DFT results

a-GaZnO (Ga:Zn = 1:5), Zn atom (bonded to 4 O at 1.95 to 2.04 Å), defect-free, melt-quenched sample 5 | r2SCAN meta-GGA (remark: such values missed their lab check; a learned potential made the glass) | ⁶⁷Zn quadrupole coupling constant (C_Q) -16.5 MHz | asymmetry η_Q of the quadrupole coupling tensor 0.76